Simulation summary

formula, space group, system, functional, remark, result
splitting of the Si–Si linkage in Si(OH)₃-SiH₃ (a molecular model of silicon) by the combined action of HF and H₃O⁺ in water, -, "3 more waters included explicitly, 1 mol dm⁻³ etchant with its components already associated, proceeds associatively", ωB97M-V/C-PCM//B3LYP-D4, this method missed its lab check, "G_rel of the reactant complex (RC) at 25 °C, with the infinitely separated reactants set to zero 25.9 kJ mol⁻¹; first transition-state free energy with respect to infinitely separated reactants (silicon–fluorine bond formation and hydrogen transfer, 25 °C) 65.1 kJ mol⁻¹; Gibbs free energy of the intermediate (adduct) relative to the separated reactants at 25 °C 64.4 kJ mol⁻¹; free energy of the second transition state (Si–Si bond breaking, 2 hydrogen transfers) with respect to the isolated reactants at 25 °C 119.4 kJ mol⁻¹; G(product complex) − G(separated reactants) at 25 °C -110.4 kJ mol⁻¹"
HF₂⁻ attack with Si–N bond breaking at the SiF₂-NH site of a SiF₂NH(SiH₂NH)₂ ring cluster representing silicon nitride in aqueous medium, -, "3 additional explicit H₂O, etchant at 1 mol L⁻¹, associative reaction path", ωB97M-V/SMD//B3LYP-D4, this method missed its lab check, "electronic energy of the reactant complex relative to the isolated reactants -32.6 kJ mol⁻¹; ΔE_elec of TS1 (Si–F formation, H transfer) vs. separated reactants -27.6 kJ mol⁻¹; electronic energy of INT1 (adduct) relative to the isolated reactants -58.7 kJ mol⁻¹; electronic energy of the second transition state relative to the separated reactants (Si-O forms and H transfer) -14.4 kJ/mol; E_elec rel. to isolated reactants (2nd intermediate, adduct) -82.5 kJ mol⁻¹; Eel(TS3, Si–N breaking and H transfer) − Eel(separated reactants) -73.7 kJ mol⁻¹"
the reaction Ru(C2H5)Cl3* → RuCl3* + C2H5* on Ru(0001), -, -, harmonic transition-state theory on r2SCAN+rVV10//rev-vdW-DF2, the same calculation in rev-vdW-DF2 missed its lab check on barriers; further bonds break past the saddle, "lg(k_fwd/s⁻¹) at 200 °C 7.7; lg(k_fwd/s⁻¹) at 300 °C 8.6; lg(k_fwd/s⁻¹) at 400 °C 9.3; log10 of the reverse rate constant in s⁻¹ at 300 °C, per site at unit coverages 10.2"
Σ77 (8-23)[11-2] symmetric tilt grain boundary in CsCl-type IrAl, -, -, DFT (r2SCAN), -, shortest Al–Al interatomic distance 2.54 Å; minimum Al-Ir internuclear distance 2.40 Å; shortest Ir–Ir interatomic distance 2.47 Å
non-crystalline In–Ga–Zn oxide with [In]:[Ga]:[Zn] = 5:1:6, -, "Zn atom (bonded to 4 O at 1.89 to 1.99 Å) (the higher in coupling of 2 such), pristine structure from quench run 3", HSE06 on r2SCAN geometries, such values missed their lab check; a learned potential made the glass, ⁶⁷Zn quadrupolar coupling constant C_Q 24.3 MHz
halite-type Ga₀.₇₅Sc₀.₂₅N with lutetium replacing 8.33% of the host cations, -, "fully relaxed Ga₃₂Sc₁₂Lu₄N₄₈ supercell, one special quasi-random structure", r2SCAN+rVV10, -, mean atomic charge of Ga from Bader analysis 1.69 e; mean atomic charge of Sc from Bader analysis 1.92 e; mean atomic charge of Lu from Bader analysis 1.97 e; mean atomic charge of N from Bader analysis -1.77 e
fluorinated (-111) surface of monoclinic HfO₂ with 18.3 F atoms per nm², -, "reaction Hf* + 4 F* + 3 Ga(NMe2)3(g) → Hf vacancy + HfF(NMe2)3(g) + 3 GaF(NMe2)2(g) at a top Hf atom (originally bonded to already come out onto the surface, 6.3 Å from its site, and has 6 F), 1.31 nm² cell of a rebuilt version of the surface", RPBE//r2SCAN+rVV10, "r2SCAN+rVV10 missed its lab check on which materials etch; the surface has many rebuilt forms, and lower ones may exist; the surface is metastable, as it has a lower form", "overall reaction energy, normalised to the number of atoms removed 2.07 eV"
amorphous HfO2 with 6.7 OH per nm², -, "reaction [C4H9O3P]H* + Ru(EtCp)2 → [C4H9O3P]Ru(EtCp)* + EtCpH (Ru(EtCp)2 = bis(ethylcyclopentadienyl)ruthenium) at a full inhibitor layer of butylphosphonic acid (bound by BuPO3H2 + OH* → PC4H10O3* + H2O; 3.3 per nm²), less one molecule per cell,, 1.19 nm² cell, gas at 10 Pa", transition-state theory on optB88-vdW//r2SCAN+rVV10, "not checked against measurements; from a constrained structure, not a true saddle; one patch of a glass that a learned potential made; with estimated vibrations", "log10 of the net rate per site in s⁻¹ at 150 °C, ignoring competing reactions -21.4; log10 of the net rate per site in s⁻¹ at 250 °C, ignoring competing reactions -15.0; log10 of the net rate per site in s⁻¹ at 350 °C, ignoring competing reactions -12.3"
Sc-substituted polar orthorhombic ZrO₂ with Sc on 6.25% of cation sites and 1.56% of the O sites vacant to compensate it, -, "fully relaxed Zr₃₀Sc₂O₆₃ supercell, one special quasi-random structure", DFT-LDA, -, "average low-frequency dielectric constant at constant strain 24.5; long-axis (a) static dielectric constant, strain-clamped 21.0; constant-strain static dielectric constant, b-axis component 26.0; ε33^S (static, polar axis c) 26.6"
methyl-functionalized amorphous SiO₂ (model of SiOCH) with 2.8 Si-CH₃/nm² and 1.4 OH/nm², -, "reaction O-H* + RuCp2 → O-Ru(C5H5)* + CpH (RuCp2 = bis(cyclopentadienyl)ruthenium) at a full inhibitor layer of butylphosphonic acid (bound by BuPO3H2 + OH* → PC4H10O3* + H2O; 0.7 per nm²), in-plane cell area 1.45 nm², pressure of the gas 10 Pa", transition-state theory on optB88-vdW//r2SCAN+rVV10, not checked against measurements; one patch of a glass that a learned potential made; the slab may have a lower form; with estimated vibrations, "log10 of the net rate per site in s⁻¹ at 150 °C, ignoring competing reactions -21.9; log10 of the net rate per site in s⁻¹ at 250 °C, ignoring competing reactions -16.8; log10 of the net rate per site in s⁻¹ at 350 °C, ignoring competing reactions -13.4"
iridium, Fm-3m, "isolated 0.67 nm thick (111) slab, 3 atomic layers thick, top surface covered by an ordered oxygen overlayer at 7.8 atoms nm⁻²", PBEsol on rescaled r2SCAN geometries, functionals differ widely on its moments, density of states at the Fermi energy per conductor atom 1.34 states/(eV atom)
non-crystalline In–Ga–Zn oxide with [In]:[Ga]:[Zn] = 1:1:4, -, "O atom (bonded to 1 In, 1 Ga and 1 Zn at 1.83 to 2.22 Å), pristine structure from quench run 4", HSE06 on r2SCAN geometries, such values missed their lab check; a learned potential made the glass, ¹⁷O quadrupole coupling constant (C_Q) 5.08 MHz
bulk Al₂O₃ crystal, R-3c, etch reaction 1/2 Al2O3(s) + 3 HCl(g) + 2 PMe3(g) → AlCl3(PMe3)2(g) + 1.5 H2O(g), RPBE//r2SCAN+rVV10, only r2SCAN+rVV10 has a lab check's verdict, "overall reaction energy, normalised to the number of atoms removed -1.07 eV"
gas-phase dissociation BCl2(OiPr)⁻ → BCl2⁻ + OiPr, -, -, ωB97M-V//ωB97X-D3(BJ), not checked against measurements; the ion is at best metastable; a dipole-bound anion wouldn't show in this basis, ΔE_diss(0 K) 4.14 eV
hexagonal La2O3, P-3m1, Gd on La's site, r2SCAN with HSE06 band edges, the carriers may be the host's own; a charge may not be stable; a further charge may be stable, highest stable charge q 2 e
polar orthorhombic (Pca21) Hf0.5Zr0.5O2 with Lu on 12.5% of the cation sites and compensating vacancies on 3.12% of the O sites, -, "stress-free, one quasi-random Hf14Zr14Lu4O62 cell, uniform polarization reversal through the tetragonal structure", DFT (r2SCAN), the same calculation in r2SCAN+rVV10 missed its lab check; real films switch at far lower fields, "homogeneous-switching coercive field from the path's steepest slope, forward 6.7 MV/cm; backward intrinsic coercive field (maximum-slope estimate from the switching path) 3.3 MV/cm"
formation of Al(CH₃CH(CH₂)CH₃)* and (Cp)* from Al(CH₃CH(CH₂)CH₃)(Cp)* on NiAl(110) with a terminating layer of Al and Ni atoms, -, -, RPBE//rev-vdW-DF2, this method puts whole depositions too far uphill, ΔEr (each adsorbed species calculated separately) 0.05 eV
N on O's site in amorphous InGaZnO4 of low density (4.75 g/cm³), -, "at an O site originally bonded to Zn at 2.06 Å, In at 2.07 Å, In at 2.09 Å", hybrid DFT (HSE06), "a learned potential made the glass; not checked against measurements, and a related check on crystals missed; one site in one model", transition level ε(+1/−1) measured from the VBM 1.38 eV
"SiH2(NHtBu)2 adsorbed on fluorinated β-Ga2O3(010), with 2.9 terminal F and 8.7 bridging F per nm²", -, "coverage 0.49 per nm², reacted: split into SiC8H21N2F (with F from the surface, on Ga) and H (on Ga), 1 Si-H bond opened", ωB97M-V//r2SCAN+rVV10, "not checked against measurements; the surface is metastable, as it has a lower form; other products may be lower", "reactive chemisorption energy, gas-phase reference (negative = exothermic) -3.25 eV"
"magnesium- and tantalum-codoped wurtzite AlN, with 16.7% and 8.33% of cation sites occupied, respectively", -, "(0001) film, εxx = εyy = +1%, single SQS cell (Al₃₆Mg₈Ta₄N₄₈)", DFT (r2SCAN), not checked against measurements, "longitudinal bulk acoustic wave velocity along the c axis, open circuit 8.70 km/s"
COS on a Si(100)-(2×1) slab whose dimer atoms each carry one H, -, "molecular adsorption, coverage 0.85 nm⁻²", RPBE-D3//r2SCAN+rVV10, "not checked against measurements; at best metastable, as a reacted form is lower in r2SCAN+rVV10", "electronic adsorption energy ΔE_ads, exothermic negative -0.17 eV"
"ZrO₂:Si (Pca2₁, Si on 6.25% of cation sites)", -, "single-domain (001) epitaxial film at -3% in-plane biaxial strain, single Zr₃₀Si₂O₆₄ SQS, 1 ∥ long axis, 3 ∥ polarization defined relative to the fluorite phase", r2SCAN+rVV10, not checked against measurements; functionals disagree widely, e33 piezoelectric coefficient 0.01 C/m²
post-abstraction complex for RuOF₄ + CH₃ → RuOF₃ + CH₃F (gas phase), -, 2S+1 = 2, r2SCAN-D4//ωB97X-D3(BJ), not checked against measurements, ΔH(298 K) relative to separated reactants -174.1 kJ mol⁻¹
a-Si₃N₄ with 4.3 NH₂/nm² and 4.3 NH/nm², -, "reaction N-H* + Hf(NO3)4 → N-Hf(NO3)3* + HNO3 at a full inhibitor layer of acetic acid (bound by AcOH + NH2* → C2H3O2* + NH3; 4.3 per nm²), less one molecule per cell,, lateral cell area: 1.16 nm²", ωB97M-V//r2SCAN+rVV10, not checked against measurements; its edge-sharing tetrahedra may be unusually reactive; one patch of a glass that a learned potential made; the slab has a lower form, "ETS − E(separated reactants) -0.18 eV; barrier height measured from the adsorbed state 1.44 eV; shift of the transition-state energy by the inhibitor, inhibited less uninhibited surface, each at its best site 0.61 eV; reaction energy from the separated reactants to the adsorbed products -1.01 eV; reaction energy between isolated reactants and isolated products -0.36 eV"
Mo(C6H6)(CO)3 adsorbed on Mo(110), -, -, detailed balance with unit sticking on rev-vdW-DF2, this method missed its lab check on binding energies, log10(k_des/s⁻¹) at 200 °C -36.5; log10(k_des/s⁻¹) at 300 °C -26.6; log10(k_des/s⁻¹) at 400 °C -19.6
"hydroxylated wurtzite ZnO(0001), OH_br density = 5.6 nm⁻² (br = bridging)", -, "reaction OH* + aniline → NHPh* + H2O (surface group's replacement), 1.08 nm² slab cell", rev-vdW-DF2//r2SCAN+rVV10, not checked against measurements; a more strongly bound state lies off this path; the polar slab has an unscreened field; the product isn't quite the equation's, "ΔE‡ (from the adsorbed state) 0.32 eV; energetic span δE, max(Ej − Ei) with state j after state i, desorption included 1.65 eV"
H-occupied O vacancy in amorphous In-Zn oxide with In:Zn = 2:1, -, site mean, hybrid DFT (HSE06), a learned potential made the glass; not checked against measurements; in r2SCAN it would probably ionise first at some sites, "ΔE‡ of the lowest-barrier hop from H on metal to hydroxyl, defect charge +1 1.20 eV; smallest activation energy for an elementary H jump between metal cations, charge state +1 1.23 eV"
gas-phase ZrF₃⁺ production via e⁻ + ZrF₃(NH₂) → ZrF₃⁺ + NH₂ + 2e⁻, -, -, CCSD(T)//ωB97X-D3(BJ), not checked against measurements, thermochemical onset at 0 K 12.31 eV
"(Gd, Ti)-codoped Hf₀.₅Zr₀.₅O₂ in the antipolar Pbca structure (12.5% and 6.25% cation substitution, respectively, with compensating vacancies at 3.12% of O sites)", -, "fully relaxed Hf₁₃Zr₁₃Gd₄Ti₂O₆₂ supercell, one special quasi-random structure", r2SCAN+rVV10, -, mean atomic charge of Gd from Bader analysis 2.21 e; mean atomic charge of Hf from Bader analysis 2.72 e; mean atomic charge of Zr from Bader analysis 2.68 e; mean atomic charge of Ti from Bader analysis 2.30 e; mean atomic charge of O from Bader analysis -1.35 e
"tetragonal (P42/nmc) ZrO2 with Ce on 6.25% of the cation sites, with the dopants filling adjacent cation planes in turn, normal to the polar phase's b axis", -, "stress-free, Zr30Ce2O64 cell", DFT (PBEsol), not checked against measurements, average ion-clamped dielectric constant ε∞ 5.74
Ni3Si, Pm-3m, B migration by the interstitial mechanism, r2SCAN+rVV10 on rescaled r2SCAN geometries, not checked against measurements, migration barrier for 3D diffusion without ZPE correction 1.52 eV; 3D diffusion barrier with r2SCAN zero-point correction 1.47 eV
(001)-oriented o-HfO₂ (Pca2_1) between two shorted LaNiO₃(001) electrodes terminated by LaO planes, -, "8 cation planes thick, cubic perovskite LaNiO3 strained to fit the film, abrupt single-domain model, polarization counted from cubic fluorite", r2SCAN+rVV10, not checked against measurements; the electrode is strained by up to 6.6%; an electrode reconstructed, normalized out-of-plane polarization P/P_bulk in the middle of the film 97 %